Relaxed structures from a DFT study of the gas-phase abstraction Ga(C2H5)3 + Br → Ga(C2H4)(C2H5)2 + HBr

They can include metastable forms and fragments. Learned potentials proposed many of the starting structures.

The reactants' complex (1 Br, 6 C, 1 Ga and 15 H atoms, doublet), relaxed in ωB97X-D3(BJ):
23
pbc="F F F"
Ga -0.417 -0.382 -0.786
C 0.623 -1.977 -0.284
H 0.146 -2.825 -0.808
H 1.634 -1.894 -0.713
C 0.673 -2.242 1.224
H -0.338 -2.329 1.656
H 1.211 -3.175 1.466
H 1.183 -1.428 1.766
C -2.142 0.241 -0.065
H -2.118 0.154 1.035
H -2.891 -0.497 -0.406
C -2.557 1.649 -0.497
H -3.563 1.915 -0.131
H -2.563 1.745 -1.594
H -1.863 2.415 -0.113
C 1.005 1.297 0.335
H 0.62 1.063 1.335
H 0.493 2.103 -0.203
C 2.423 0.993 -0.003
H 2.768 0.057 0.46
H 2.571 0.934 -1.092
H 3.076 1.806 0.371
Br 0.025 0.376 -2.954
